Within r2SCAN+rVV10 shifted to the HSE06 gap, RbGdS<sub>2</sub> [R-3m] is found to have a n<sub>o</sub>(589 nm) of 2.32 and a n<sub>c</sub>(589 nm) of 2.19.
FeThBr<sub>6</sub> [C2/c] was studied in r2SCAN+U+rVV10, where its CBM effective mass equals 23.00 mₑ.
Within DFT (r2SCAN), Sc<sub>4</sub>Pt<sub>5</sub>Ag [P4/mmm] is found to have a d<sub>NN</sub>(Sc–Pt) of 2.74 Å and a d<sub>NN</sub>(Sc–Ag) of 2.81 Å.
Li<sub>3</sub>Ce<sub>3</sub>PaS<sub>8</sub> [R-3m] was studied in DFT (r2SCAN), where its net magnetic moment μ equals 0.3 μ_B/atom.
Sr2YGaCr2O7 [Ima2] was studied in r2SCAN+U shifted to the HSE06 gap, where its RI (long-wavelength limit) equals 2.09, its ε<sub>∞</sub> equals 4.35, its optical constant n at 589 nm equals 2.19, its Δn (long-wavelength limit) equals 0.176, its 589 nm birefringence equals 0.302 and its Abbe number equals 9.4.
Within DFT (r2SCAN), the 121Sb Mössbauer parameters of lithium samarium antimonide Li3SmSb2 [P-3m1] is found to have a Sb Mössbauer isomer shift with respect to InSb of 1.65 mm/s, a nuclear quadrupole coupling constant of antimony of -0.40 mm/s, an EFG V<sub>zz</sub> (Sb) of 0.91 ×10²¹ V/m² and an asymmetry parameter of the electric field gradient at Sb of 0.00.
Within r2SCAN+rVV10, C<sub>14</sub>H<sub>8</sub>CuF<sub>4</sub>N<sub>4</sub>O<sub>4</sub> [P-1] is found to have a hole effective mass at 2° from [110] of 3.8 mₑ and an effective hole mass along a direction tilted 11° from the normal to the a–b plane of 46 mₑ.
Within DFT (r2SCAN), Sc<sub>2</sub>Fe<sub>9</sub>Ga<sub>8</sub> [R-3m] is found to have an avg. Bader vol. (Sc) of 11.3 Å³, an avg. Bader vol. (Fe) of 13.1 Å³ and an avg. Bader vol. (Ga) of 16.2 Å³.